YRhPO (P4/nmm) by DFT-r2SCAN => Fermi-level DOS projected onto Y 4d orbitals (per eV per Y atom) 0.14, Fermi-level DOS projected onto Rh 4d orbitals (per eV per Rh atom) 0.84, Fermi-level DOS projected onto P 3p orbitals (per eV per P atom) 0.43, Fermi-level DOS projected onto O 2p orbitals (per eV per O atom) 0.032